* wurtzite aluminium nitride, oxygen replacing nitrogen adjacent to boron replacing aluminum (ON–BAl), charge 0, spin 1/2, about Cs symmetry, nucleus: Al with 4 N at 1.87 to 1.92 Å, 3.09 Å from the atom with the most spin, mean of 2 alike: HSE06 (remark: the isotropic part lacks core polarization) smallest-magnitude principal value of the ²⁷Al hyperfine tensor 13.6 MHz, ²⁷Al principal hyperfine constant Aii (middle in magnitude) 14.2 MHz, aluminum-27 A-tensor principal value with the largest magnitude 17.4 MHz
* alpha-aluminum(III) oxide, silver interstitial defect (Agᵢ), charge +2, spin 1/2, about Ci symmetry, nucleus: Al with 6 O at 1.79 to 2.10 Å, 2.3 Å from the atom with the most spin, mean of 2 alike: HSE06 (remark: the isotropic part lacks core polarization) smallest-magnitude principal value of the ²⁷Al hyperfine tensor -11.2 MHz, ²⁷Al principal hyperfine constant Aii (middle in magnitude) -11.4 MHz, aluminum-27 A-tensor principal value with the largest magnitude -12.3 MHz